Simulation summary

Formula  Symmetry  Case  Method  Remark  Result
a-HfO2 (6.7 OH/nm²)  -  reaction [CHO2]* + HfCl4 → Cl* + [CHO2]HfCl3* at a full inhibitor layer of HCOOH (bound by HCOOH + OH* → CHO2* + H2O; 6.7 per nm²), less one molecule per cell,, 1.19 nm² surface unit cell, gas-phase pressure of 10 Pa  transition-state theory on HSE06-D3(BJ)//r²SCAN+rVV10  not checked against measurements; from a constrained structure, not a true saddle; one patch of a glass that a learned potential made; with estimated vibrations  log10 of the rate constant of the reaction from the adsorbed state in s⁻¹ (250 °C) 9.2
CoSi2  No. 225  random distribution of C on the Si sublattice, 12.1 defects per 100 lattice sites, i.e. 18% of the Si sublattice  PBEsol  the lattice partly rebuilt itself on relaxing; not fully relaxed  root-mean-square displacement of the atoms from their lattice sites 0.47 Å; largest principal strain against the perfect crystal at equal volume (in any cell, uncertain by up to 2 points) 2.5 %
gaseous BiS⁺  -  singlet, cation of: bismuth monosulfide  ωB97X-D3(BJ)  -  zero-point energy 0.035 eV; harmonic wavenumber 562 cm-1
diamond cubic Si  Fd-3m  interstitial Y, charge +2, spin 1/2, about C3v symmetry, nucleus: Si with 4 Si at 2.33 to 2.54 Å and 1 Y at 2.87 Å, 2.87 Å from the atom with the most spin, mean of 3 alike  r²SCAN on HSE06 geometries  the isotropic part lacks core polarization  isotropic ²⁹Si hyperfine coupling a -10.6 MHz; axial ²⁹Si hyperfine coupling b (A∥ = a + 2b) -8.87 MHz
gas-phase reaction Rh(O)H2⁻ → Rh(O)H + H⁻  -  -  ωB97M-V//ωB97X-D3(BJ)  not checked against measurements  dissociation energy at 0 K 3.78 eV
P21/c monoclinic phase of Hf0.5Zr0.5O2 with Zn dopants at 9.38% of cation sites and charge-neutralizing O vacancies at 4.69% of sites  -  fully relaxed, single Zr15Hf14Zn3O61 SQS  r²SCAN+rVV10  -  density 7.559 g/cm³; effective polar phonon frequency 337 cm-1
bare amorphous InGaZnO4  -  etch step HF(g) → F (on 1 Zn) + H (on 1 O) (HF splitting its H-F bond, starting over Zn and O), 1.16 nm² cell  r²SCAN+rVV10  not checked against measurements; no saddle was found; one patch of a glass that a learned potential made; the barrier from the intact adsorbed state is unknown  activation barrier (from the start of the path) 0.00 eV
single Cu adatom on W(110) with 0.25 ML Ta substituted into the top layer  -  -  r²SCAN+rVV10  this method missed its lab check on metal adatoms; the added element's arrangement is assumed  adsorption energy from the free atom (negative if bound) -3.980 eV
HNEt2 adsorbed on bare Ir(111)  -  coverage 0.98 per nm², intact  rev-vdW-DF2  the same calculation in r2SCAN+rVV10 missed its lab check  adsorption energy (negative if bound) -1.53 eV
regular Hf-O bond near the a-HfO2/a-SiO2 interface  -  2.1 Å into the amorphous HfO2 from interface 1, total charge 0, reaction: among the atoms of Hf-O + H2O, a step that breaks Hf-O, Hf-O, Hf-O and O-H and forms Hf-O, Hf-O, Hf-O, Hf-O, Hf-O and O-H  RPBE  one path at one site in one model; not checked against measurements  reaction energy (final less initial state) 1.59 eV
pristine RuAl(110)  -  surface Al atom (bonded to 6 Ru and Al, and to O of the adsorbate; 0.1 Å above the adsorbate-free surface's top heavy atom) beside intact adsorbed Ti(OMe)4, adsorbed at a surface density of 1.00 × 10¹⁴ per cm²  r²SCAN+rVV10  -  shortest bond length Al-Ru 2.58 Å; longest bond length Al-Ru 2.67 Å; bond length Al-Al 2.95 Å; bond length Al-O (to the adsorbate) 1.87 Å
non-crystalline Al2O3 with 7.2 F atoms per square nanometre  -  reaction Al(NH3)2* + 3 F* → Al vacancy + AlF3(NH3)2(g) at a top Al atom (originally bonded to 2 O and 2 F), A = 1.11 nm² per surface cell  rev-vdW-DF2//r²SCAN+rVV10  not checked against measurements; a state may be metastable; one patch of a glass that a learned potential made; the surface is metastable, as it has a lower form  desorption energy of the etch product 2.60 eV
gas-phase reaction AsH2Me → AsH + CH4  -  -  transition-state theory on ωB97M-V//PBE0-D3(BJ)  not checked against measurements; the products need a change of spin  log10 of the high-pressure rate constant in s⁻¹ (200 °C) -9.0; log10 of the high-pressure rate constant in s⁻¹ (300 °C) -5.1; log10 of the high-pressure rate constant in s⁻¹ (400 °C) -2.3
clean GaN(10-10)  -  etch step CH2F2(g) → CH2F (on 1 N) + F (on 1 Ga) (CH2F2 breaking its C-F bond), 0.99 nm² slab model  transition-state theory on rev-vdW-DF2//r²SCAN+rVV10  not checked against measurements  log10 of the rate of crossing the barrier in s⁻¹ (from the gas at 1 Torr, per free site, 25 °C) -10.4; log10 of the rate of crossing the barrier in s⁻¹ (from the gas at 1 Torr, per free site, 250 °C) -5.0; log10 of the rate of crossing the barrier in s⁻¹ (from the gas at 1 Torr, per free site, 600 °C) -2.0; log10 of the rate constant of crossing the barrier in s⁻¹ (from the adsorbed state, 25 °C) -7.3; log10 of the rate constant of crossing the barrier in s⁻¹ (from the adsorbed state, 250 °C) 1.4; log10 of the rate constant of crossing the barrier in s⁻¹ (from the adsorbed state, 600 °C) 6.1
amorphous indium gallium zinc oxide with an atomic ratio of In:Ga:Zn = 3:1:1  -  O atom (bonded to 3 In and 1 Ga; 3.31 Å from the defect) at an O vacancy (charge +2; the missing O was bonded to 2 In, 1 Ga and 1 Zn; nearest metals Zn at 2.1 Å, In at 2.4 Å, Ga at 2.5 Å, In at 2.7 Å and Zn at 3.3 Å)  HSE06 on r²SCAN geometries  such values missed their lab check; a learned potential made the glass; includes a lasting rearrangement of the glass  quadrupole coupling C_Q of ¹⁷O -1.28 MHz
the gas-phase dissociative electron attachment e⁻ + CHBr3 → CBr3⁻ + H  -  -  CCSD(T)//ωB97X-D3(BJ)  not checked against measurements  thermochemical threshold energy at 0 K 1.59 eV
Ru  P63/mmc  free-standing 1.51 nm diameter [2-1-10] nanowire, 36 atoms per repeat  PBEsol on rescaled r²SCAN geometries  functionals differ widely on its moments; its moments gain little, and may vanish with more k-points  largest atomic magnetic moment 0.00 μB
gaseous FeH2(CO)2  -  name: dicarbonyldihydridoiron  binary-encounter-Bethe (BEB) theory on Hartree-Fock orbitals with an ωB97M-V threshold  not checked against measurements; Hartree-Fock's electronic state may differ from DFT's  total electron-impact ionization cross section at 10 eV 0.121 Å²; total electron-impact ionization cross section at 12 eV 0.476 Å²; total electron-impact ionization cross section at 15 eV 1.28 Å²; total electron-impact ionization cross section at 20 eV 2.68 Å²; total electron-impact ionization cross section at 30 eV 5.45 Å²; total electron-impact ionization cross section at 50 eV 8.00 Å²
SiHCH3 adsorbate on the silicon-terminated (111) face of TiSi2 in the C54 structure  -  -  r²SCAN+rVV10//rev-vdW-DF2  the same calculation in rev-vdW-DF2 missed its lab check  formation energy (against CH4(g), SiH4(g) and H2(g)) -0.18 eV
the gas-phase reaction MgCl(NHtBu) → MgCl + NHtBu  -  -  a collision-limit estimate on PBE0-D3(BJ)  not checked against measurements  log10 of an upper bound on the high-pressure rate constant in s⁻¹ (200 °C) -14.9; log10 of an upper bound on the high-pressure rate constant in s⁻¹ (300 °C) -9.1; log10 of an upper bound on the high-pressure rate constant in s⁻¹ (400 °C) -5.0
Si-terminated NiSi2(111) with one Ni atom 3.8 Å below the surface replaced by O  -  structural relaxation displaces oxygen from the site  rev-vdW-DF2  this method missed its lab check on pure metals  substitution energy (O taken from gaseous H2O minus H2, Ni returned to ferromagnetic solid Ni) 2.11 eV
an adatom of Se on free-standing monolayer 1T-ZrSe2  -  -  HSE06  depends on the cell's size; not checked against measurements  binding energy of the free neutral atom to the sheet (positive if bound) 1.69 eV
clean (111) facet of Pt  -  trimethoxy(propyl)silane adsorbed, 1.07 nm² surface unit cell, gas-phase pressure of 10 Pa  transition-state theory on optB88-vdW//r²SCAN+rVV10  not checked against measurements; its electronic state is in doubt  log10 of the equilibrium fractional coverage by the intact molecule, ignoring reactions (250 °C) -3.8
gaseous SiH3OO⁻  -  singlet, rearranged, anion of: silylperoxyl radical  ωB97X-D3(BJ)  -  zero-point energy 0.807 eV; lowest harmonic wavenumber 202 cm-1; highest harmonic wavenumber 2084 cm-1
hydrogen at the symmetric [-111] tilt boundary Σ7 (321) of fcc rhodium  -  solute in interstitial positions, 3.7 per nm² of boundary area  r²SCAN + Landauer transport  this method missed its lab check on pure metals' clean boundaries; may not be converged  specific resistance added to the clean boundary's -0.013 fΩ m²; specific resistance 0.490 fΩ m²; mean electron reflection probability 53.1 %; Landauer conductance per area 1.084 ×10¹⁵ S/m²
zinc-blende InAs  F-43m  Gd on In's site  DD-RSH-CAM  this method missed its lab check  only stable charge 0.00 e
splitting of Ir(CH2CHCH2)(CH2CHCH)* into Ir(CH2CHCH2)* + CH2CHCH* on the mixed aluminum/iridium-terminated IrAl(110) surface  -  -  RPBE//rev-vdW-DF2  -  activation barrier from the adsorbed reactant 1.16 eV
clean Si0.75Ge0.25(001)-2×1  -  band of the rock of GeH3 bonded to Si (mixed with the motion of the slab's own bonds; 2 modes per cell) at the reacting site after the step GeH4(g) → GeH3* + H* (at the two atoms of one dimer (bare Si and bare Si)), A_cell = 2.4 nm²  r²SCAN+rVV10  not checked against measurements; this method's intensities are noisy on Si and Ge, and weak ones by twofold or more; the product may have lower forms  infrared intensity (per cell, field normal to the surface) 1.3 km/mol
gas-phase dissociative ionization e⁻ + PtMe3(OH) → PtMe3⁺ + OH + 2 e⁻  -  -  ωB97M-V//ωB97X-D3(BJ)  not checked against measurements  thermochemical threshold energy at 0 K 9.64 eV
Al2MgO4 spinel  -  sodium at the magnesium position  HSE06  a lower state may be missing; the carriers may be the host's own; a charge may not be stable; a further charge may be stable; not checked against measurements  highest stable charge 1 e
silanol-terminated alpha-cristobalite SiO2 (101) surface, 4.9 OH nm⁻², all single silanols  -  etch step (*NH)3SiF + HF(g) → (*NH)2SiF2 + *NH2 (HF breaking the Si-N back bond; NH in place of three of the site's O neighbours), A = 1.63 nm² per surface cell  RPBE//r²SCAN+rVV10  not checked against measurements  adsorption energy before reaction (negative if bound) -0.37 eV; reaction energy (from the separated reactants to the product) 0.11 eV; reaction energy (from the separated reactants to the product, at the best site found) -0.31 eV
gaseous CH2I  -  name: iodomethyl radical  r²SCAN-D4//ωB97X-D3(BJ)  -  adiabatic ionization energy 8.53 eV